Compound & System & Method & Remark & Segregation energy from the ninth atomic layer to the sixth atomic layer, negative if favorable [eV] \\
\hline
clean Si(001)-2×1, strained by +3.0% in its plane & neutral C atom on Si's site, 2.51 nm² cell & rev-vdW-DF2//r2SCAN+rVV10 & r2SCAN+rVV10 missed its lab check; a bare dimer is flat rather than buckled in some state; on this stretched face a flat dimer may be lower & -0.05 \\